α-cristobalite SiO2(101) surface with 4.9 single silanol groups per nm², gain peak (mostly the symmetric C-H stretch of CH3 bonded to O) in the infrared difference spectrum (after less before, reacting groups only, field normal to the surface, 20 cm-1 line width) of the step O-H* + Hf(OMe)4 → O-Hf(OMe)3* + MeOH, 1.6 nm² cell; r²SCAN+rVV10 (remark: such values missed their lab check in r2SCAN+rVV10; the product may have lower forms); harmonic wavenumber 2983 cm-1
otherwise H-covered Si(001)-2×1, band of the wag of BH2 bonded to Ge and Si (one mode per cell) at the reacting site after the step B2H6(g) → BH3* + BH3(g) (at the two atoms of one dimer (bare Si and bare Ge)), 2.4 nm² cell; rev-vdW-DF2 (remark: the product may have lower forms); harmonic wavenumber 753 cm-1
beta-Si3N4 (P6_3/m, no. 176), Al–H complex (Al_Si–H_i), charge 0, C1 symmetry, local vibrational mode: the 2nd highest of 5, a bend or wag of H across its bond to N; PBEsol at r²SCAN's lattice; harmonic wavenumber 1345 cm-1